[r2SCAN on HSE06 geometries] silicon, Co at a substitutional site, charge -2, spin 3/2, about Td symmetry, nucleus: Co with 4 Si at 2.31 Å, part of the defect and with the most spin (remark: sensitive to the k-mesh): integrated spin magnetization in the atom's Voronoi volume = 1.992 electrons
[HSE06] zinc-blende SiGe, complex of a P-on-Ge substitution and a Si monovacancy, an ordered alloy, charge 0, spin 1/2, about Cs symmetry, nucleus: Si with 4 Ge at 2.40 Å, 6.08 Å from the atom with the most spin: integrated spin magnetization in the atom's Voronoi volume = 0.017 electrons, site-projected net spin of s character (PAW sphere) = 0.001 electrons, PAW-sphere p spin population of the atom = 0.006 electrons
[PBEsol on HSE06 geometries] alpha-quartz SiO2 (P3221), C on Si's site next to interstitial Cu, charge +2, spin 1/2, about C1 symmetry, nucleus: Si with 4 O at 1.59 to 1.68 Å and 1 Cu at 2.61 Å, 2.61 Å from the atom with the most spin: integrated spin magnetization in the atom's Voronoi volume = 0.000 electrons
[PBEsol on HSE06 geometries] aluminum nitride, complex of a B-on-Al substitution and an Al monovacancy, charge 0, spin 3/2, about C1 symmetry, nucleus: Al with 4 N at 1.86 to 1.91 Å, 5.28 Å from the atom with the most spin: integrated spin magnetization in the atom's Voronoi volume = 0.002 electrons